Compound	Case	Theory	Remark	Activation barrier from the adsorbed reactant [eV]
the reaction Rh(acac)(cod)* → Rh(CH3C(O)CHC(CH2)O)(cod)* + H* on Rh(211) precovered with 11.2 H per nm²	1.78 nm² cell, acac: acetylacetonate, cod: 1,5-cyclooctadiene	optB88-vdW//rev-vdW-DF2	the same calculation in rev-vdW-DF2 missed its lab check on clean surfaces' barriers	0.42